DFT results

formula & case & functional & remark & shortest distance from the molecule's Al to an inhibitor's N [Å] & height of the precursor's Al above the undisturbed layer's top heavy atom [Å] & net Bader charge of the adsorbed molecule [e] \\
\hline
bare Ru(0001) & triisobutylaluminium adsorbed on a full inhibitor layer of (dimethylamino)trimethylsilane (bound by SiMe3(NMe2) → SiC5H14N* + ½ H2; 1.9 per nm²), 1.57 nm² cell & r2SCAN+rVV10 & the inhibitors move aside, over an unknown barrier & 2.12 & 0.4 & 0.00 \\